Computed values

transition-state theory on r2SCAN+rVV10 gives a single Ir adatom on Cu(110) under 1.5% of biaxial compression (remark: not checked against measurements; a lower route may have been missed; the adatom is metastable, as it's lower once it enters or rearranges the surface; the prefactor is assumed, and may be tenfold off) a k_ex per path, adatom ↔ surface atom (T = 25 °C) of 2.1e+09 s⁻¹, a k_ex per path, adatom ↔ surface atom (T = 100 °C) of 9.6e+09 s⁻¹, a k_ex per path, adatom ↔ surface atom (T = 250 °C) of 5.4e+10 s⁻¹ and a k_ex per path, adatom ↔ surface atom (T = 400 °C) of 1.4e+11 s⁻¹.